DFT results

Formula & System & Method & Remark & Result \\
\hline
coherent, periodic (110) multilayer of perovskite-phase SrTiO3 and SrHfO3 & 2/2 layers, relaxed at zero stress, Pc, referred to pseudocubic axes, a ≤ b, uniform domain at 0 K, clamped & GGA-PBEsol & the same calculation in r2SCAN+rVV10 missed its lab check; the cell is polar, so this may be a frozen ferroelectric's response; omits the quantum motion that keeps real SrTiO3 non-polar & isotropic average of the static dielectric tensor 52.4; total (electronic + ionic) out-of-plane dielectric constant 66.9; static k-value in the a direction 63.4; static relative permittivity along the b axis 63.4; total (ionic + electronic) dielectric constant in the c direction 30.3 \\
Ge(100)-(2×1), with one SH and one H on each dimer, and every SH on the same side of the row & etch step (*Ge)2(*GeH)Ge(SH) + HF(g) + H2O(g) → (*Ge)2GeF(SH) + *GeH2 + H2O(g) (HF breaking the Ge-Ge dimer bond, with H2O as the proton's relay), at a site where one Ge atom starts bonded to S at 2.26, Ge at 2.45, Ge at 2.46, Ge at 2.50 Å, 1.28 nm² cell & transition-state theory on rev-vdW-DF2//r2SCAN+rVV10 & r2SCAN+rVV10 missed its lab check on barriers & log10 of the rate constant (s⁻¹) from the adsorbed state at 25 °C -11.3; log10 of the rate constant (s⁻¹) from the adsorbed state at 250 °C -1.5; log10 of the rate constant (s⁻¹) from the adsorbed state at 600 °C 3.6 \\